## Al4Ba (I4/mmm)
DFT (r2SCAN) results
density of states within about 0.2 eV of the Fermi energy: 0.257 states/eV per atom

## Au, pressure: 8 GPa
DFT-PBE results
density of states within about 0.2 eV of the Fermi energy: 0.281 states/eV per atom
average Fermi velocity: 13.53 10⁵ m/s
orientationally averaged unscreened plasma frequency: 8.979 eV
bulk resistivity × MFP, directional mean: 8.364 10⁻¹⁶ Ω m²
observed: Au (Fm-3m) at ambient pressure: plasma energy = 8.7 eV

## ordered NiGe0.5Si0.5 (P2_1/m)
RPBE results
density of states within about 0.2 eV of the Fermi energy: 0.333 states/eV per atom

## L10 FeNi (P4/mmm), [001] axis strained uniaxially by -0.75%
revPBE results
density of states within about 0.2 eV of the Fermi energy: 0.629 states/eV per atom
average Fermi velocity: 4.595 10⁵ m/s
spin polarisation of the electronic states near the Fermi level: -46.32 %
max. atomic spin moment ms: 2.660 μ_B
observed: unstrained Fe0.5Ni0.5 (alloy, Fm-3m): ordered moment = 2.6 μB (for Fe, neutron diffraction and magnetometry)

## Ga3TiN4 (Pm-3m)
WC results
density of states within about 0.2 eV of the Fermi energy: 0.274 states/eV per atom

## Ba2SbNbO6 (Pmm2)
rev-vdW-DF2 results
density of states within about 0.2 eV of the Fermi energy: 0.130 states/eV per atom

## NiPt3Se4 (R3m)
rev-vdW-DF2 results
density of states within about 0.2 eV of the Fermi energy: 0.558 states/eV per atom

## rock-salt LaSe (Fm-3m)
DFT-PBEsol results
density of states within about 0.2 eV of the Fermi energy: 0.586 states/eV per atom
average Fermi velocity: 6.997 10⁵ m/s